Calculated properties

tetragonal Y2Hf2Cu2O (space group I4/mmm, no. 139) / r2SCAN meta-GGA (remark: the crystal is unstable) / exothermicity of the reaction with Mg(s): 1.37 eV per Mg atom
ThNi2RuBe2 (space group Cmmm) / r2SCAN meta-GGA (remark: the crystal is unstable) / exothermicity of the reaction with Mg(s): 0.22 eV per Mg atom
SrPtIn2 (space group Cmcm) / r2SCAN meta-GGA / exothermicity of the reaction with Mg(s): 0.48 eV per Mg atom / first-stage gravimetric Mg uptake capacity: 4.7 %
D022 NbAl3 / r2SCAN meta-GGA / exothermicity of the reaction with Mg(s): 0.00 eV per Mg atom / first-stage gravimetric Mg uptake capacity: 0.0 %